Formula  Symmetry  Method  Result
BiCr(PO<sub>4</sub>)<sub>2</sub>  P-3m1  r²SCAN+U  EFG V<sub>zz</sub> (Bi) -25.5 ×10²¹ V/m²; (V<sub>xx</sub> − V<sub>yy</sub>)/V<sub>zz</sub> at the Bi site 0.00; absolute value of the nuclear quadrupole coupling constant of bismuth 260 MHz; position of the highest-frequency peak in the bismuth NQR spectrum 43.4 MHz; EFG V<sub>zz</sub> (Cr) -0.87 ×10²¹ V/m²; (V<sub>xx</sub> − V<sub>yy</sub>)/V<sub>zz</sub> at the Cr site 0.02
Zr<sub>3</sub>NbV<sub>8</sub>  R3m  r2SCAN  EFG V<sub>zz</sub> (Nb) -0.10 ×10²¹ V/m²; (V<sub>xx</sub> − V<sub>yy</sub>)/V<sub>zz</sub> at the Nb site 0.00; absolute value of the nuclear quadrupole coupling constant of niobium 0.738 MHz; position of the highest-frequency peak in the niobium NQR spectrum 0.123 MHz